Task: estimate the PBE result for a chalcostibite-type copper antimony diselenide(010) slab (10.1 Å film).
Answer: mean distance to the nearest neighbour 2.439 Å, distance between the film's outermost nuclei 8.278 Å and shortest distance between two atoms 2.363 Å

Task: estimate the PBEsol result for a Ga2AlP3(100) slab (space group I-4m2) (7.7 Å film).
Answer: mean distance to the nearest neighbour 2.332 Å, distance between the film's outermost nuclei 6.242 Å and shortest distance between two atoms 2.317 Å

Task: estimate the PBEsol result for a B2 rubidium bromide(110) slab (17.3 Å film).
Answer: mean distance to the nearest neighbour 3.499 Å, distance between the film's outermost nuclei 14.38 Å and shortest distance between two atoms 3.467 Å

Q: What does PBEsol give for a CoAgSi4(11-20) slab (space group R-3m) (5.7 Å film)?
A: The mean distance to the nearest neighbour is 2.289 Å, the distance between the film's outermost nuclei is 3.934 Å and the shortest distance between two atoms is 2.205 Å.

Task: estimate the r2SCAN result for the (10-10) surface of Cd5MgS5Se (space group P31m) (12.4 Å film).
Answer: mean distance to the nearest neighbour 2.486 Å, distance between the film's outermost nuclei 10.80 Å and shortest distance between two atoms 2.420 Å

Q: What does PBEsol give for a tetragonal rutile tin dioxide(001) slab (8.0 Å film)?
A: The mean distance to the nearest neighbour is 2.008 Å, the distance between the film's outermost nuclei is 6.658 Å and the shortest distance between two atoms is 1.968 Å.

Task: estimate the PBEsol result for an ordered CdSe0.5Te0.5(11-20) slab (space group P3m1) (13.3 Å film).
Answer: mean distance to the nearest neighbour 2.649 Å, distance between the film's outermost nuclei 11.92 Å and shortest distance between two atoms 2.560 Å

Task: estimate the PBE+D3(BJ) result for an atomically thin sheet of Sn2GeSe6 (space group P-31m) (1 layer).
Answer: mean distance to the nearest neighbour 2.619 Å, height between the outermost atoms 3.137 Å and lattice constant a 6.498 Å

Q: What does PBE give for an ordered PdGe0.5Si0.5(001) slab (space group P21/m) (12.6 Å film)?
A: The mean distance to the nearest neighbour is 2.465 Å, the distance between the film's outermost nuclei is 11.61 Å and the shortest distance between two atoms is 2.417 Å.

Q: What does PBE give for a L10-ordered MnGa(110) slab (11.5 Å film)?
A: The mean distance to the nearest neighbour is 2.629 Å, the distance between the film's outermost nuclei is 10.00 Å and the shortest distance between two atoms is 2.607 Å.

Q: What does PBE+D3(BJ) give for an atomically thin sheet of HgPBr (space group Cm) (3 layers)?
A: The mean distance to the nearest neighbour is 2.384 Å, the height between the outermost atoms is 12.81 Å and the mean spacing of the layers is 5.144 Å.

Q: What does PBE give for a tantalum disilicide(001) slab (space group Fddd) (6.5 Å film)?
A: The mean distance to the nearest neighbour is 2.604 Å, the distance between the film's outermost nuclei is 4.534 Å and the shortest distance between two atoms is 2.558 Å.

Q: What does PBEsol give for a LaNi2Ge2(100) slab (space group I4/mmm) (8.3 Å film)?
A: The mean distance to the nearest neighbour is 2.449 Å, the distance between the film's outermost nuclei is 6.601 Å and the shortest distance between two atoms is 2.314 Å.

Q: What does PBE give for the (110) surface of Ni2GeSi (space group Pmm2) (6.9 Å film)?
A: The mean distance to the nearest neighbour is 2.356 Å, the distance between the film's outermost nuclei is 4.825 Å and the shortest distance between two atoms is 2.307 Å.

Q: What does r2SCAN give for a Mg2Cu(010) slab (space group Fddd) (8.9 Å film)?
A: The mean distance to the nearest neighbour is 2.592 Å, the distance between the film's outermost nuclei is 8.180 Å and the shortest distance between two atoms is 2.493 Å.

Task: estimate the PBE+D3(BJ) result for a sheet of YLuCl6 (space group C2) (1 layer).
Answer: mean distance to the nearest neighbour 2.604 Å, height between the outermost atoms 2.955 Å and lattice constant a 6.768 Å